DFT results

amorphous Si3N4 with 4.3×10¹⁴ cm⁻² NH2 and 4.3×10¹⁴ cm⁻² NH, (cyclopentadienyl)tris(dimethylamido)hafnium adsorbed on a full inhibitor layer of acetic acid (bound by AcOH + NH2* → C2H3O2* + NH3; 4.3 per nm²), less one molecule per cell,, in-plane cell area 1.16 nm²; optB88-vdW//r²SCAN+rVV10 (remark: not checked against measurements; one patch of a glass that a learned potential made; the slab has a lower form); molecular adsorption energy (negative if bound): -1.15 eV
amorphous SiO2 surface bearing 4.1 OH groups per nm², tricarbonyl(2,3-dimethylbutadiene)ruthenium adsorbed on a full inhibitor layer of butylphosphonic acid (bound by BuPO3H2 + OH* → PC4H10O3* + H2O; 3.4 per nm²), less one molecule per cell,, in-plane cell area 1.45 nm²; HSE06-D3(BJ)//r²SCAN+rVV10 (remark: not checked against measurements; one patch of a glass that a learned potential made; the slab has a lower form); molecular adsorption energy (negative if bound): -0.85 eV
monoclinic HfO2(-111) hydroxylated to 2.3 OH/nm² at terminal sites and 2.3 OH/nm² at bridging sites, aniline adsorbed, in-plane cell area 1.31 nm²; ωB97M-V//r²SCAN+rVV10 (remark: not checked against measurements); molecular adsorption energy (negative if bound): -1.82 eV
Ru (0001), bare, bis(cyclopentadienyl)ruthenium adsorbed on a full inhibitor layer of (dimethylamino)trimethylsilane (bound by SiMe3(NMe2) → SiC5H14N* + ½ H2; 1.9 per nm²), in-plane cell area 1.57 nm²; rev-vdW-DF2//r²SCAN+rVV10 (remark: not checked against measurements); molecular adsorption energy (negative if bound): -0.48 eV
W (110), bare, H2O adsorbed on a full inhibitor layer of chlorotrimethylsilane (bound by SiMe3Cl → SiC3H9* + Cl*; 2.0 per nm²), in-plane cell area 1.48 nm²; rev-vdW-DF2//r²SCAN+rVV10 (remark: r2SCAN+rVV10 missed its lab check on layers' densities and losses; includes a rearrangement of the surface); molecular adsorption energy (negative if bound): -0.50 eV
amorphous Al2O3 with 7.2 OH per nm², MoCl5 adsorbed on a full inhibitor layer of butylsilane (bound by SiH3(nBu) + H* → SiC4H11* + H2; 2.7 per nm²), less one molecule per cell,, 1.11 nm² cell; optB88-vdW//r²SCAN+rVV10 (remark: not checked against measurements; one patch of a glass that a learned potential made; the slab has a lower form); molecular adsorption energy (negative if bound): -1.35 eV
amorphous TiO2 surface bearing 4.1 OH groups per nm², tetrakis(dimethylamido)hafnium adsorbed on a full inhibitor layer of butanethiol (bound by BuSH + OH* → C4H9S* + H2O; 2.7 per nm²), less one molecule per cell,, in-plane cell area 1.46 nm²; r²SCAN+rVV10 (remark: not checked against measurements; one patch of a glass that a learned potential made); molecular adsorption energy (negative if bound): -1.93 eV
Mo (110), bare, MoCl5 adsorbed on a full inhibitor layer of imidazole (bound by imidazole → C3H3N2* + ½ H2; 5.9 per nm²), less one molecule per cell,, in-plane cell area 1.54 nm²; rev-vdW-DF2//r²SCAN+rVV10 (remark: not checked against measurements; the adsorbed precursor is ionized, so this holds only at about one per cell); molecular adsorption energy (negative if bound): -3.49 eV
TiN(111) with a full monolayer of O at the next-layer N lattice sites and 1/3 ML H bonded to O, tricarbonyl(trimethylenemethane)ruthenium adsorbed on a full inhibitor layer of trimethoxy(propyl)silane (bound by Si(nPr)(OMe)3 + H* → SiC5H13O2* + CH4O; 1.8 per nm²), in-plane cell area 1.62 nm²; rev-vdW-DF2//r²SCAN+rVV10 (remark: not checked against measurements); molecular adsorption energy (negative if bound): -0.50 eV
Cu (111), bare, tricarbonyl(trimethylenemethane)ruthenium adsorbed on a full inhibitor layer of 1-hexyne (bound by BuCCH → C6H9* + ½ H2; 6.1 per nm²), less one molecule per cell,, in-plane cell area 1.48 nm²; rev-vdW-DF2//r²SCAN+rVV10 (remark: not checked against measurements); molecular adsorption energy (negative if bound): -0.41 eV
model native oxide of W: a-WO3, 4.1 OH nm⁻², 3-hexyne adsorbed, in-plane cell area 1.46 nm²; optB88-vdW//r²SCAN+rVV10 (remark: not checked against measurements; one patch of a glass that a learned potential made); molecular adsorption energy (negative if bound): -1.04 eV